First-principles data

## HfPt2S3Se3, point defect N(S) (site 2 of 3) in a sheet, 1-in-9 replacement
GGA-PBEsol results
remark: doubtful
calculated largest eigenvalue gap in the neighborhood of the Fermi level: 0.385 eV

## CaTi2O4-type MgAl2O4, point defect Nb(Mg), 1-in-10 replacement
HSE06 results
calculated largest eigenvalue gap in the neighborhood of the Fermi level: 4.692 eV
calculated ε(lowest unoccupied) − ε(highest occupied): 1.588 eV
net spin magnetic moment per cell: 1 μ_B
largest atomic spin magnetic moment: 0.594 μ_B